DFT results

AM05 gives Y6Sb3Te2Se (C2/m) (remark: doubtful: it includes the strain energy of another functional's geometry) an energy of mixing from Y2SbTe and Y2SbSe in the P4/mmm structure of -3.966 meV/atom.